First-principles data

[DFT (PBE)] CaF2-type cobalt disilicide(1 1 1), 12.3 Å film: D(E) averaged from about 0.2 eV below to about 0.2 eV above E_F = 0.518 states/eV per atom
[WC] TaNbC2(1 1 0) [P4/mmm], 8.9 Å film: D(E) averaged from about 0.2 eV below to about 0.2 eV above E_F = 0.423 states/eV per atom